Computed values

When F on N's site with added H near the interface of Si3N4 on the polar faces of GaN (interface 1 (Si₃N₄ on Ga-polar GaN(0001)), 3.2 Å into the GaN) is calculated with HSE (remark: one site in one model; its depth differs with its charge; not checked against measurements), the detachment energy of hydrogen as a free atom, with the charge state staying at +2 is 0.26 eV and the Eb vs. free H atom (EF = EV of GaN, positive when bound) is 2.60 eV.